DFT results

crystal	space group	functional	result
LaIr3B2	P6/mmm	r²SCAN	ρ_calc 14.68 g/cm³; decomposition energy (negative if stable) 41 meV/atom; total density of states (TDOS) at EF 0.33 per eV per atom
NaLiSi	P4/nmm	PBE	net magnetization 0.00 μ_B/atom